Calculated properties

| formula | symmetry | case | functional | energy relative to the Pm ordering with 45% unlike pairs [meV/atom] |
|---|---|---|---|---|
| monoclinic ordered WS1.25Se0.75 | Pm, monoclinic | Pm ordering, 25% unlike pairs | PBE+D3(BJ) | 3.742 |